DFT results

Task: estimate the RPBE//r²SCAN+rVV10 result for a neutral Be atom on Ga's site in clean GaN(0001)-2×2 with Ga adatoms (1.05 nm² cell) (remark: r2SCAN+rVV10 missed its lab check; the polar slab has an unscreened field).
Answer: segregation energy from the fifth atomic layer to an adatom's place (negative if favourable) 1.94 eV, segregation energy from the fifth atomic layer to the top atomic layer (a threefold site) (negative if favourable) -0.79 eV and E_seg (atomic layer 5 → 3, negative if favorable) -0.21 eV

Q: What does RPBE//r²SCAN+rVV10 give for a neutral Zn atom on Ga's site in clean GaN(0001)-2×2 with Ga adatoms (1.05 nm² cell) (remark: r2SCAN+rVV10 missed its lab check; the polar slab has an unscreened field)?
A: The segregation energy from the fifth atomic layer to an adatom's place (negative if favourable) is -0.70 eV, the segregation energy from the fifth atomic layer to the top atomic layer (a site that bears an adatom) (negative if favourable) is -0.61 eV, the segregation energy from the fifth atomic layer to the top atomic layer (a threefold site) (negative if favourable) is -0.70 eV and the E_seg (atomic layer 5 → 3, negative if favorable) is -0.26 eV.

Task: estimate the HSE06-D3(BJ)//r²SCAN+rVV10 result for a neutral In atom on Ga's site in clean GaN(0001)-2×2 with Ga adatoms, strained by −3.0% in its plane (0.99 nm² cell) (remark: r2SCAN+rVV10 missed its lab check).
Answer: segregation energy from the fifth atomic layer to an adatom's place (negative if favourable) -1.72 eV, segregation energy from the fifth atomic layer to the top atomic layer (a site that bears an adatom) (negative if favourable) -0.88 eV, segregation energy from the fifth atomic layer to the top atomic layer (a threefold site) (negative if favourable) -0.65 eV and E_seg (atomic layer 5 → 3, negative if favorable) -0.01 eV

Q: What does rev-vdW-DF2//r²SCAN+rVV10 give for a neutral Al atom on Ga's site in clean GaN(0001)-2×2 with Ga adatoms, strained by +3.0% in its plane (1.11 nm² surface cell) (remark: r2SCAN+rVV10 missed its lab check)?
A: The segregation energy from the fifth atomic layer to an adatom's place (negative if favourable) is 2.14 eV, the segregation energy from the fifth atomic layer to the top atomic layer (a site that bears an adatom) (negative if favourable) is 0.60 eV, the segregation energy from the fifth atomic layer to the top atomic layer (a threefold site) (negative if favourable) is 0.34 eV and the E_seg (atomic layer 5 → 3, negative if favorable) is -0.10 eV.

Task: estimate the r²SCAN+rVV10 result for a neutral Ge atom on Ga's site in clean GaN(0001)-2×2 with Ga adatoms (1.05 nm² cell) (remark: this method missed its lab check; the polar slab has an unscreened field).
Answer: segregation energy from the fifth atomic layer to an adatom's place (negative if favourable) -1.92 eV, segregation energy from the fifth atomic layer to the top atomic layer (a site that bears an adatom) (negative if favourable) -1.23 eV, segregation energy from the fifth atomic layer to the top atomic layer (a threefold site) (negative if favourable) -0.83 eV and E_seg (atomic layer 5 → 3, negative if favorable) -0.45 eV